## 4H-SiC, N-S pair (N_i–S_C), lowest-energy configuration for each charge state
HSE06 results
remark: not checked against measurements
min eig(Pij), elastic dipole tensor, q = -1, EF − E_VBM = 0 (positive for expansion): 25.7 eV
median eigenvalue of Pij for q = -1 and EF = Ev (positive = lattice expansion): 27.5 eV
largest principal value of the elastic dipole tensor in charge state -1 with the Fermi level at the VBM (positive for lattice expansion): 36.6 eV

## wurtzite GaN, F-Cd pair (F_i–Cd_Ga), lowest-energy configuration for each charge state
r²SCAN results
remark: not checked against measurements
min eig(Pij), elastic dipole tensor, q = -1, EF − E_VBM = 0 (positive for expansion): 17.6 eV
median eigenvalue of Pij for q = -1 and EF = Ev (positive = lattice expansion): 19.1 eV
largest principal value of the elastic dipole tensor in charge state -1 with the Fermi level at the VBM (positive for lattice expansion): 22.5 eV

## monoclinic HfO2 [P21/c], Ti on Hf's site next to Y on Hf's site, in its lowest form at each charge
HSE06 results
remark: not checked against measurements
min eig(Pij), elastic dipole tensor, q = -1, EF − E_VBM = 0 (positive for expansion): -1.9 eV
median eigenvalue of Pij for q = -1 and EF = Ev (positive = lattice expansion): 2.6 eV
largest principal value of the elastic dipole tensor in charge state -1 with the Fermi level at the VBM (positive for lattice expansion): 8.6 eV

## monoclinic ZrO2 [P21/c], Mg on Zr's site next to Ti on Zr's site, in its lowest form at each charge
r²SCAN results
remark: the pair may not be bound; the supercell may bias an open shell's anisotropy; not checked against measurements
min eig(Pij), elastic dipole tensor, q = -3, EF − E_VBM = 0 (positive for expansion): -7.4 eV
median eigenvalue of Pij for q = -3 and EF = Ev (positive = lattice expansion): -3.9 eV
largest principal value of the elastic dipole tensor in charge state -3 with the Fermi level at the VBM (positive for lattice expansion): 7.7 eV

## alpha-Al2O3 [R-3c], Y-F pair (YAl–FO), lowest-energy configuration for each charge state
DD-r2SCAN results
remark: not checked against measurements
min eig(Pij), elastic dipole tensor, q = +1, EF − E_VBM = 0 (positive for expansion): 20.2 eV
median eigenvalue of Pij for q = +1 and EF = Ev (positive = lattice expansion): 24.7 eV
largest principal value of the elastic dipole tensor in charge state +1 with the Fermi level at the VBM (positive for lattice expansion): 27.2 eV